[r²SCAN+U] MnFe6In4TiO18 in P2_12_12, No. 18: largest atomic magnetic moment = 4.24 μB, magnetic polarization J = 0.00 T, FM stabilisation energy against the most favourable competing order = -187 meV per magnetic atom
[DFT (r2SCAN)] HfMo3O6 in P21/c: largest atomic magnetic moment = 0.21 μB, magnetic polarization J = 0.00 T, modulus of the electron spin polarization P(EF) = 6 %
[r²SCAN+U+rVV10] AgCrF7 in P21/m: largest atomic magnetic moment = 0.92 μB, magnetic polarization J = 0.00 T, FM stabilisation energy against the most favourable competing order = -1.6 meV per magnetic atom
[DFT (r2SCAN)] Co2Rh3Be4 in I4/mmm, No. 139: largest atomic magnetic moment = 1.90 μB, magnetic polarization J = 0.44 T, modulus of the electron spin polarization P(EF) = 12 %, FM stabilisation energy against the most favourable competing order = 8 meV per magnetic atom
[DFT (r2SCAN)] PrCd3O5 in R-3m, No. 166 (remark: 4f moments left out; the magnetic order is undecided): largest atomic magnetic moment = 0.34 μB, magnetic polarization J = 0.08 T, modulus of the electron spin polarization P(EF) = 100 %, FM stabilisation energy against the most favourable competing order = 0.0 meV per magnetic atom
[DFT (r2SCAN)] YMgFe2 in P4/nmm, No. 129 (remark: the magnetic order is undecided): largest atomic magnetic moment = 2.83 μB, magnetic polarization J = 0.77 T, modulus of the electron spin polarization P(EF) = 28 %, FM stabilisation energy against the most favourable competing order = 0.0 meV per magnetic atom
[r²SCAN+U] LaTi3O6 in P-1, No. 2: largest atomic magnetic moment = 0.82 μB, magnetic polarization J = 0.00 T
[r²SCAN+U] TiIrF5 in P-1, No. 2 (remark: the magnetic order is undecided): largest atomic magnetic moment = 0.41 μB, magnetic polarization J = 0.06 T, FM stabilisation energy against the most favourable competing order = 0.0 meV per magnetic atom
[DFT (r2SCAN)] trimanganese silicide (Mn3Si) in I4mm, No. 107: largest atomic magnetic moment = 3.16 μB, magnetic polarization J = 0.00 T, modulus of the electron spin polarization P(EF) = 0.00 % [experimental value: Mn3Si (DO3, Fm-3m): ordered moment = 0.19 μB (for Mn, A,C site)]
[DFT (r2SCAN)] AgInO(AsO4) in P-1: largest atomic magnetic moment = 0.46 μB, magnetic polarization J = 0.00 T, FM stabilisation energy against the most favourable competing order = -7 meV per magnetic atom
[r²SCAN+rVV10] HfRuTaO7 in P2_1/c, No. 14: largest atomic magnetic moment = 1.09 μB, magnetic polarization J = 0.00 T, FM stabilisation energy against the most favourable competing order = -199 meV per magnetic atom
[DFT (r2SCAN)] Ti3MnN in Pm-3m, No. 221: largest atomic magnetic moment = 3.74 μB, magnetic polarization J = 0.42 T, modulus of the electron spin polarization P(EF) = 37 %, FM stabilisation energy against the most favourable competing order = 80 meV per magnetic atom
[r²SCAN+U] CuVF4 in P-1, No. 2: largest atomic magnetic moment = 1.54 μB, magnetic polarization J = 0.26 T, FM stabilisation energy against the most favourable competing order = -14 meV per magnetic atom
[DFT (PBEsol)] AcCoNi4 in Cmmm: largest atomic magnetic moment = 1.42 μB, magnetic polarization J = 0.36 T, modulus of the electron spin polarization P(EF) = 72 %, FM stabilisation energy against the most favourable competing order = 48 meV per magnetic atom
[r²SCAN+U] Sc3WO6 in R3, No. 146: largest atomic magnetic moment = 1.49 μB, magnetic polarization J = 0.00 T, FM stabilisation energy against the most favourable competing order = -87 meV per magnetic atom
[DFT (r2SCAN)] BaSrCrRuO6 in P3m1, No. 156: largest atomic magnetic moment = 2.12 μB, magnetic polarization J = 0.00 T